SnPt$_2$S$_6$ (space group P-31m) ((0001)-plane biaxial strain: -1%) was studied in LDA, where its directional harmonic mean hole mass ⟨1/m$_h$*⟩⁻¹ equals 0.764 m_e.
cubic barium titanate (space group Pm-3m) (-1% axial strain in the [001] direction) was studied in HSE, where its computed E$_g$^dir equals 3.271 eV. In the lab, unstrained BaTiO3 (Pm-3m) shows a band gap of 3.41 eV (thermal gap from high-temperature equilibrium conductivity (above 600 C), conductivity minimum vs PO2).